Computed values

- MFM capacitor at V = 0 (film: Pca21 HfO2 (001), both electrodes: Pt (111)), 8 cation layers thick, fcc Pt strained to match the film, abrupt interfaces, single domain, polarization referenced to cubic fluorite: RPBE on r2SCAN+rVV10 geometries (remark: not checked against measurements; the electrode is strained by up to 6.2%; an electrode reconstructed) out-of-plane electric field in the film (negative when opposite to the polarization) 1.4 MV/cm
- wurtzite Al0.67Sc0.33N in which Ti replaces 8.33% of the cations and C replaces 8.33% of the anions, 0 GPa, Al28Sc16Ti4C4N44 quasirandom supercell, single configuration: HSE (remark: the same calculation in r2SCAN+rVV10 missed its lab check) ε_∞,⊥ 5.26, ε_∞,∥ 5.59
- amorphous multicomponent oxide with In, Ga and Zn cations in a mole ratio of 1:2:1, Ga atom (bonded to 5 O; to 4 O without the defect; 2.95 Å from the defect) at interstitial H (charge -1; as a hydroxyl; nearest metals In at 2.5 Å, In at 2.6 Å, In at 2.6 Å, Ga at 2.9 Å and In at 3.0 Å): r²SCAN (remark: not checked against measurements; a learned potential made the glass; it may ionize in a larger cell; metals trap two of the electrons, and in HSE06 such forms are almost never as stable as charge +1; includes a lasting rearrangement of the glass; without the cell's charged background, about 0.2 eV higher per unit of positive charge; with the core hole its sign may differ) initial-state ΔBE(Ga 1s) vs. the Ga mean in the defect-free film -0.27 eV, Ga 1s binding energy shift without final-state effects, relative to the same atom in the absence of the defect 0.00 eV
- HfZrO4 (space group Pc), Ga on Hf's site, net spin 2 μB at charge +1 and 1 μB at charge 0, in a metastable form at charge 0: r²SCAN (remark: the same atoms are lower as another defect; one charge would lose its carrier to a band; such energies were too low in their lab check) vertical transition energy for radiative electron capture, initial charge state +1 3.66 eV
- clean Si(001)-2×1, with its top layer of P, neutral Sn atom on Si's site, computational cell spanning 2.36 nm^2: HSE06-D3(BJ)//r2SCAN+rVV10 (remark: its k-points omit Γ, so the gap may be too wide) theoretical gap of the thin slab with its surface states (with Sn in the fourth atomic layer (between the dimer rows)) 1.61 eV, highest occupied level of the slab (with Sn in the fourth atomic layer (between the dimer rows), relative to vacuum) -6.05 eV, lowest unoccupied level of the slab (with Sn in the fourth atomic layer (between the dimer rows), relative to vacuum) -4.44 eV, theoretical gap of the thin slab with its surface states (with Sn in the fourth atomic layer (under a dimer row)) 1.62 eV, highest occupied level of the slab (with Sn in the fourth atomic layer (under a dimer row), relative to vacuum) -6.08 eV, lowest unoccupied level of the slab (with Sn in the fourth atomic layer (under a dimer row), relative to vacuum) -4.46 eV
- hydrolytic scission of the Si–O linkage of Si(NH2)3-OSiH3, a molecular model of silicon oxynitride, facilitated by H3PO4 in aqueous medium, 3 additional explicit water molecules, 1 M etchant, associative pathway, not the lowest path found: ωB97M-V/SMD//B3LYP-D4 (remark: this method missed its lab check) Gibbs energy of activation at 25 °C taken as the largest increase from the reactants or any preceding minimum 100.2 kJ/mol
- mixed OH- and H-terminated Si(100)-(2×1), one of each on every dimer, OH all on one side of the dimer row, reaction O-H* + HfCl4 → O-HfCl3* + HCl (first ligand exchange), 1.18 nm² simulation cell: transition-state theory on RPBE//r2SCAN+rVV10 (remark: r2SCAN+rVV10 missed its lab check on barriers) log10 of the reaction rate per free site in s⁻¹ from the gas at 1 Torr and 300 °C -6.9, log10 of the reaction rate per free site in s⁻¹ from the gas at 1 Torr and 400 °C -5.8
- α-cristobalite SiO2(101) with 4.9 single silanols per nm², C atom (bonded to H, O and 2 C) of intact adsorbed AlMe2(OiPr), coverage 0.61 per nm²: HSE06 ΔSCF on r2SCAN+rVV10 geometries (remark: not checked against measurements) shift in carbon 1s binding energy from that of carbon bonded to H, O and 2 C in an isolated AlMe2(OiPr) molecule -0.10 eV
- amorphous phase of InGaZnO4 (3 K/ps quench), Zn atom (neighbours O at 1.93, 1.94 and 1.97 Å; H at 1.69 Å; nearest metal Zn at 2.79 Å; 1.69 Å from the defect) at an O vacancy holding one H (charge +1; as H on metal; the missing O was bonded to 1 In, 1 Ga and 1 Zn; nearest metals In at 1.7 Å, Ga at 2.1 Å, Zn at 2.2 Å, Zn at 2.8 Å and Ga at 3.0 Å): HSE06 ΔSCF on r2SCAN geometries (remark: not checked against measurements; a learned potential made the glass; without the cell's charged background, about 0.2 eV higher per unit of positive charge) Zn 2p core-level shift (CLS) from the mean Zn binding energy in the pristine film 0.15 eV
- P63mc ZnO containing 1.2×10²¹ cm⁻³ of Al_Zn substitutional defects (2.78% of Zn sites), periodically repeated neutral dopants, lattice constants fixed at the undoped r2SCAN values, no SOC: r²SCAN (remark: not checked against measurements) relative band velocity at E_F (doped/undoped, with the dopant-array band-folding correction) 1, Fermi-surface spectral weight of the unfolded band 99 %, relative Al weight in the band's Fermi-surface states 0.6 %, projection of the pristine host band onto the atom the dopant replaces, at the Fermi surface 1.2 %
- C (space group Fd-3m), interstitial Ti, neutral, 1e20 defects/cm³: HSE06 (partly with r2SCAN force constants) + T-matrix and Boltzmann transport (remark: the same calculation in r2SCAN missed its lab check; from a small supercell, whose images affect the defect strongly) 300 K lattice thermal conductivity with phonon MFPs boundary-limited to 20 nm 54.3 W m⁻¹ K⁻¹, 300 K lattice thermal conductivity with phonon MFPs boundary-limited to 100 nm 122 W m⁻¹ K⁻¹, 300 K lattice thermal conductivity with phonon MFPs boundary-limited to 1000 nm 224 W m⁻¹ K⁻¹
- TiSi2 (space group Fddd), H migration by the interstitial mechanism, no tunneling, with a the shortest axis and c the longest, in the fastest direction, along [010], under 1 bar of H2, as if the solution stayed dilute and no compound formed: r2SCAN + harmonic transition-state theory (remark: not checked against measurements) log10 permeability in atoms/(m·s) at 100 °C 6.2, log10 permeability in atoms/(m·s) at 400 °C 12.0, log10 permeability in atoms/(m·s) at 800 °C 14.8
- amorphous WO3 with 4.1 OH per nm² (a model of tungsten's native oxide), butanal adsorbed, 1.46 nm² cell: transition-state theory on rev-vdW-DF2//r2SCAN+rVV10 (remark: not checked against measurements; one patch of a glass that a learned potential made) Arrhenius activation energy E_a,des for desorption of the intact molecule, T = 250 °C 0.87 eV, log10[k_des,mol (s⁻¹)] at 150 °C 6.9, log10[k_des,mol (s⁻¹)] at 250 °C 8.9, log10[k_des,mol (s⁻¹)] at 350 °C 10.3, log10[k_des,mol (s⁻¹)] at 450 °C 11.2
- reaction MoO(OH)* → MoO* + OH* on Mo/Si-terminated tetragonal MoSi2(110): harmonic transition-state theory on RPBE//rev-vdW-DF2 log10 of the forward rate constant in s⁻¹ at 200 °C -5.5, log10 of the forward rate constant in s⁻¹ at 300 °C -2.3, log10 of the forward rate constant in s⁻¹ at 400 °C -0.1, log10 of the site-normalized backward rate constant in s⁻¹ at unit coverages, 300 °C 8.9
- gaseous GeMe3(OSiMe3), name: trimethyl(trimethylsiloxy)germane: r2SCAN-D4//ωB97X-D3(BJ) (remark: not checked against measurements) vertical IP 8.79 eV, ionization energy (adiabatic) 8.49 eV
- solid phase of MoF6, molecular solid, orthorhombic Pnma, 4 formula units per unit cell: PBE0-D4//rev-vdW-DF2 (remark: the same calculation in rev-vdW-DF2 missed its lab check on differences between like compounds; the volume may be wrong, to judge by measurements) static-lattice sublimation energy 36.6 kJ/mol, solid-to-gas enthalpy change at 298 K 31.6 kJ/mol, D4 dispersion correction to the static sublimation energy 40.4 kJ/mol